Calculated properties

## BaMn4FeGe2Sb (P4/nmm, no. 129)
DFT-r2SCAN results
atomic volume: 20.0 A^3/atom

## BeHfTe (P-3m1, no. 164)
r2SCAN+rVV10 results
atomic volume: 20.5 A^3/atom

## Hf3VC3N (I4132, no. 214)
DFT-r2SCAN results
atomic volume: 11.5 A^3/atom

## Ag4Hg4V3O12(AsO4) (P2)
DFT-r2SCAN results
atomic volume: 14.5 A^3/atom